DFT results

| Crystal | Space group | System | Functional | Remark | Result |
|---|---|---|---|---|---|
| tetragonal Mg₂La₃In | P4/mmm, no. 123 | - | MACE-MPA-0 (machine-learned potential) | without LO-TO splitting | highest Γ-point phonon frequency 195 1/cm |
| Mn4OsSi | P2/m | - | DFT (PBEsol) | doubtful: it relaxed to a cell whose proportions differ from the given one's by over 8% | DOS within ~0.4 eV of E_F 1.151 states/eV per atom; electron spin polarization in an energy window around E_F -0.44 %; largest atomic spin magnetic moment 1.671 μB |
| orthorhombic Ca₂Cu₂Ga | Immm, no. 71 | (100) facet, 4.2 Å film | MACE-MPA-0 (machine-learned potential) | - | surface energy σ 0.7 J/m² |
| tetragonal Sc₂FeRuCo₄C₂ | I4/mmm, no. 139 | - | LDA (VWN) | - | DOS within ~0.4 eV of E_F 0.756 states/eV per atom; electron spin polarization in an energy window around E_F -17.29 %; largest atomic spin magnetic moment 0.431 μB |
| trigonal HgZn₂S₃ | P3m1, no. 156 | (112̄0) facet, 9.7 Å film | DFT (r2SCAN) | - | surface energy σ 0.4 J/m² |
| tetragonal Be₂Zn₃SSe₄ | I4̄m2, no. 119 | As substitutional on S, 1 in 5 | DFT (r2SCAN) | - | substitutional energy 2.7 eV |
| beta′-Mg₉Si₅ | - | Bi substitutional on Si (site 3 of 3), 1 in 10 | hybrid DFT (HSE06) | doubtful: it includes the strain energy of another functional's geometry | substitutional energy 0.0 eV |
| rhombohedral ordered In₀.₃₇₅Al₀.₆₂₅P | R3m, no. 160 | Ni substitutional on Al (site 4 of 5), 1 in 20 | r2SCAN+rVV10 | - | substitutional energy 2.7 eV |
| monoclinic lanthanum titanium trioxide | C2/m, no. 12 | (001) facet, 11.7 Å film | HISS+SOC | doubtful: it includes the strain energy of another functional's geometry | surface energy σ 1.6 J/m² |
| Au3In4Sn2 | I-4m2 | (100) surface, 4.6 Å film | HSEsol | - | DOS within ~0.2 eV of E_F 0.452 states/eV per atom |
| tetragonal SnPtO₄ | I4₁md, no. 109 | (110) facet, 4.6 Å film | DFT (r2SCAN) | - | IP 6.9 eV |
| monoclinic In₂Al₃GaP₄As₂ | C2, no. 5 | - | PET-OMAD-S (machine-learned potential) | - | Voigt–Reuss–Hill shear modulus 34.22 GPa; E_VRH 88.48 GPa; maximum zone-centre phonon frequency ω_max of the modelled cell 405.3 1/cm; mixing enthalpy with respect to Imm2 InAl₂P₂As and Imm2 InGa₂P₂As 3.533 meV/atom; isotropic Poisson ratio (VRH) 0.293; estimated Vickers hardness (empirical correlation) 5.168 GPa |